DFT results

With r²SCAN + transition-state theory with r²SCAN vibrations, we obtain for vanadium-on-aluminum-site plus aluminum monovacancy pair in intermetallic Al₃V in I4/mmm, #139 (Strukturbericht D0_22) (remark: this method missed its lab check on diffusion in compounds; uses lower magnetic states in which it wasn't relaxed) a log10 D_defect (cm²/s) at 300 °C, in-plane (⊥ c) of -12.5.
Calculations on Si vacancy in Rh2Si in Pnma with PBEsol + transition-state theory with r²SCAN vibrations (remark: the same calculation in r2SCAN missed its lab check on diffusion in compounds; a lower path may exist) yield a log10 of the defect diffusion coefficient along the b axis in cm²/s at 300 °C of -26.1.
With r²SCAN + transition-state theory with r²SCAN vibrations, we obtain for interstitial Al in Al6Re in Cmcm (remark: this method missed its lab check on diffusion in compounds) a log10 of the defect diffusion coefficient along the b axis in cm²/s at 300 °C of -8.3.
Calculations on Si on Ru's site paired with one Ru vacancy in Ru2Si in Pnma with PBEsol + transition-state theory with r²SCAN vibrations (remark: the same calculation in r2SCAN missed its lab check on diffusion in compounds; a lower path may exist) yield a log10 of the defect diffusion coefficient along the b axis in cm²/s at 300 °C of -16.0.
Calculations on the point defect v(Al) in intermetallic PtAl₂ in Fm3̄m, #225 with RPBE + transition-state theory with r²SCAN vibrations (remark: the same calculation in r2SCAN missed its lab check on diffusion in compounds) yield a log10 of the defect diffusion coefficient in cm²/s at 300 °C of -9.6.
With PBEsol + transition-state theory with r²SCAN vibrations, we obtain for interstitial Al in Al3Ni in Pnma (remark: the same calculation in r2SCAN missed its lab check on diffusion in compounds; its lowest form is Al on Ni's site plus Ni interstitial) a log10 of the defect diffusion coefficient along the c axis in cm²/s at 300 °C of -7.1.
Calculations on an adatom of aluminum on the Al–Hf-terminated (001) facet of HfAl in the CrB structure (ideal bulk-truncated surface) with RPBE + transition-state theory with r²SCAN vibrations (remark: the same calculation in r2SCAN missed its lab check on pure metals' adatoms; uses lower magnetic states in which it wasn't relaxed; this ideal face wouldn't be stable in equilibrium) yield a decimal logarithm of the defect diffusivity in cm²/s for surface migration along [100] at 300 °C of -5.9.
Calculations on the Rh vacancy on Rh/Si-terminated B20 RhSi(100) (ideal cut, lowest-energy termination) with RPBE + transition-state theory with r²SCAN vibrations (remark: the same calculation in r2SCAN missed its lab check on pure metals' adatoms) yield a log₁₀ D for surface migration of the defect along the slower of two orthogonal directions at 300 °C (D in cm²/s) of -18.6, a log10 of the surface mass-transport diffusivity δD (cm³/s) at 100 °C along the slower of two perpendicular surface axes of the stoichiometric crystal of -48.7, a log10 of the surface mass-transport diffusivity δD (cm³/s) at 300 °C along the slower of two perpendicular surface axes of the stoichiometric crystal of -34.6 and a log10 of the surface mass-transport diffusivity δD (cm³/s) at 400 °C along the slower of two perpendicular surface axes of the stoichiometric crystal of -30.7.
Calculations on the Cu adatom on Al-terminated C2/m CuAl(11-1) (top atoms shifted to the lowest form found in the cut's own cell, cell with β = 125°) with r²SCAN + transition-state theory with r²SCAN vibrations (remark: this method missed its lab check on pure metals' adatoms; its lowest form is Cu on Al's site plus Al adatom; a lower form of the defect may exist; this form of the face wouldn't be stable in equilibrium; the path runs obliquely to this direction) yield a log₁₀(D⊥ / cm² s⁻¹) of the defect at 300 °C, perpendicular to [11̄0] of -6.6, a log10 of the surface diffusion coefficient for mass transport times layer thickness, δD_s in cm³/s, at 100 °C across [11̄0] for the stoichiometric crystal of -24.8, a log10 of the surface diffusion coefficient for mass transport times layer thickness, δD_s in cm³/s, at 300 °C across [11̄0] for the stoichiometric crystal of -19.4 and a log10 of the surface diffusion coefficient for mass transport times layer thickness, δD_s in cm³/s, at 400 °C across [11̄0] for the stoichiometric crystal of -17.9.
Calculations on the homoepitaxial Ru adatom on hcp Ru(101̄1) (unreconstructed surface, lowest-energy termination) with PBEsol + transition-state theory with r²SCAN vibrations (remark: the same calculation in r2SCAN missed its lab check) yield a log₁₀(D⊥ / cm² s⁻¹) of the defect at 300 °C, perpendicular to [010] of -12.3, a lg(δD_s) for surface mass transport across [010] (δD_s in cm³/s, 100 °C) of -37.2, a lg(δD_s) for surface mass transport across [010] (δD_s in cm³/s, 300 °C) of -27.7 and a lg(δD_s) for surface mass transport across [010] (δD_s in cm³/s, 400 °C) of -25.0.
Calculations on the Al vacancy on Al-terminated D023 Al3Zr(110) (unreconstructed surface, lowest-energy termination) with PBEsol + transition-state theory with r²SCAN vibrations (remark: the same calculation in r2SCAN missed its lab check on pure metals' adatoms) yield a log₁₀(D⊥ / cm² s⁻¹) of the defect at 300 °C, perpendicular to [1̄10] of -13.2, a log10 of the surface diffusion coefficient for mass transport times layer thickness, δD_s in cm³/s, at 100 °C across [1̄10] for the stoichiometric crystal of -37.1, a log10 of the surface diffusion coefficient for mass transport times layer thickness, δD_s in cm³/s, at 300 °C across [1̄10] for the stoichiometric crystal of -27.4 and a log10 of the surface diffusion coefficient for mass transport times layer thickness, δD_s in cm³/s, at 400 °C across [1̄10] for the stoichiometric crystal of -24.7.
With RPBE + transition-state theory with r²SCAN vibrations, we obtain for Sc-Si divacancy in ScSi in Cmcm (remark: the same calculation in r2SCAN missed its lab check on diffusion in compounds; a lower path may exist) a base-10 logarithm of the a-axis defect diffusivity in cm²/s at 300 °C of -16.7.
Calculations on the Si atom adsorbed on the Si termination of CuAl₂-type Ta₂Si(211) (surface atoms displaced to the lowest-energy structure found in the as-cut cell) with r²SCAN + transition-state theory with r²SCAN vibrations (remark: this method missed its lab check on pure metals' adatoms; this form of the face wouldn't be stable in equilibrium) yield a decimal logarithm of the defect diffusivity in cm²/s for surface migration along [1̄11] at 300 °C of -11.5.
With r²SCAN + transition-state theory with r²SCAN vibrations, we obtain for Al-Ta divacancy in Al3Ta in I4/mmm (D022 structure) (remark: this method missed its lab check on diffusion in compounds; a lower path may exist) a log10 D_defect (cm²/s) at 300 °C, in-plane (⊥ c) of -24.1.
Calculations on the Co adatom on Si-terminated fluorite CoSi2(111) (unreconstructed surface, lowest-energy termination) with RPBE + transition-state theory with r²SCAN vibrations (remark: the same calculation in r2SCAN missed its lab check on pure metals' adatoms; the vibrations may not be converged with the k-points; a lower form of the defect may exist; the vibrations' electronic state is unsure; this ideal face wouldn't be stable in equilibrium) yield a log10 of the defect diffusion coefficient in cm²/s at 300 °C of -15.3, a log10 surface mass diffusivity δD [cm³/s], stoichiometric crystal, 100 °C of -40.3, a log10 surface mass diffusivity δD [cm³/s], stoichiometric crystal, 300 °C of -30.2 and a log10 surface mass diffusivity δD [cm³/s], stoichiometric crystal, 400 °C of -27.4.
With RPBE + transition-state theory with r²SCAN vibrations, we obtain for the point defect Siᵢ in yttrium silicide (YSi) in Cmcm, #63 (remark: the same calculation in r2SCAN missed its lab check on diffusion in compounds; a lower path may exist) a log10 of the defect diffusion coefficient along the b axis in cm²/s at 300 °C of -11.7.